Ca3 Zn4 [Immm]; optB88-vdW; average volume per atom: 23.7 Å3/atom
AuGaS2 [Cc], (010) surface, 12.6 Å film; HSE06; electron affinity χ: 3.73 eV
Al3 Cu1 La3 Si2 [P31m], neutral aluminum-site vacancy (V(Al)), 27-atom supercell, referenced to the pure elements; PBEsol; formation energy: 1.49 eV
Mg6 O8 Ti1 [Fm3̄m], neutral oxygen-site vacancy (V(O)) (6-fold site), periodic cell with 30 atoms; HSE06; calculated largest eigenvalue gap in the neighborhood of the Fermi level: 2.458 eV; calculated HOMO-LUMO gap: 1.985 eV
Co1 Ni4 [I4/m], (110) face, 7.8 Å thick; HSE06; calculated Eg: 0.00 eV
Mo2 Zn1 [P3̄m1]; HSE06; calculated Eg: 0.00 eV
Ag1 Cl6 Li1 Pb2 [R3], neutral chlorine-site vacancy (V(Cl)) (site 1 of 2), periodic cell with 40 atoms; AM05; total spin moment ms of the cell: 0.999 μ_B; maximum spin magnetic moment on a single atom: 0.281 μ_B
Ac1 At3, (0001) surface slab, roughly 12 angstroms thick; sX-LDA; calculated direct band gap: 3.010 eV
Ca1 Li2 Mg2 N6 Si2 Sr1 [C2]; r2SCAN; hole effective mass (harmonic mean over directions): 1.414 m_0; energy of mixing ΔE_mix (reference states: LiCaMgSiN₃ and LiSrMgSiN₃, both in space group C2/m): 2.623 meV/atom
Cu2 Ni1 O4 Sn1 [P2/m], substitutional cobalt on the copper site (Co(Cu)) (site 2 of 2), 12.5% Co-doped; HSE06; lattice parameter a: 5.370 Å; lattice parameter b: 3.169 Å; cell length c: 6.064 Å; avg. dopant–NN distance (2 neighbors): 1.845 Å; change in average atomic volume: 0.259 %
FeRhPd [P4/nmm], (110) surface, 7.6 Å film; PBEsol; work function φ: 4.90 eV
TaNi4Al5 [P4/mmm], (110) surface, 8.0 Å film; HSE12s; calculated Eg: 0.00 eV